DFT results

At the r2SCAN+rVV10 on r2SCAN geometries level, the recoil ejection of SiF2 from the surface of initially bare Si(100), with buckled dimers (p(2×2)), then modified (added F: 8.5 per nm²) (kick along the outward normal to the group SiF2 as a whole, which has 2 Si-Si bonds to the surface and whose Si lies 1.49 Å below the highest atom, 1.18 nm² cell at 0 K) (remark: the same calculation in r2SCAN missed its lab check on differences between elements' cohesive energies) shows a frozen-atom removal energy (to take neutral SiF2 far away with every atom frozen) of 3.69 eV.